When the initial uptake of methoxo(methyl)bis(methylcyclopentadienyl)hafnium after the inhibitor (dimethylamino)trimethylsilane (100 Pa; a layer with a one-molecule gap in each cell wherever it stays) on clean W(110) surface versus an a-SiO$_{2}$ surface with 4.1 OH groups per nm² (precursor at 10 Pa) is calculated with transition-state theory on r²SCAN+rVV10 (no better than guessing on published processes) (remark: this method missed its lab check on sticking probabilities; first steps on ideal surfaces, not a film's selectivity; one patch of a glass that a learned potential made; the reference surface relaxed to a lower form; the slab has a lower form; this approach missed its lab check on selectivity; uptake on SiO2 may be too high; uptake on W(110) is rough), the decadic logarithm of the uptake rate ratio r(W(110))/r(SiO$_{2}$) at 150 °C is 7.7 and the decadic logarithm of the uptake rate ratio r(W(110))/r(SiO$_{2}$) at 250 °C is 7.0.